First-principles data

According to LDA, wurtzite GaN alloyed with La at 41.7% of the cation sites (stress-free, one quasi-random Ga28La20N48 cell, single domain) (remark: the same calculation in r2SCAN+rVV10 missed its lab check) has a piezoelectric constant d33,f of a clamped film (along c) of 7.62 pm/V. According to r2SCAN, polar orthorhombic (Pca21) ZrO2 with La on 12.5% of the cation sites and compensating vacancies on 3.12% of the O sites ((001) film at +2% biaxial strain, one quasi-random Zr28La4O62 cell, single domain, axis 1 the long one and 3 along the polarization as counted from fluorite) (remark: not checked against measurements; the polar phase is strongly distorted) has a piezoelectric constant d33,f of a clamped film (along its normal) of -2.51 pm/V.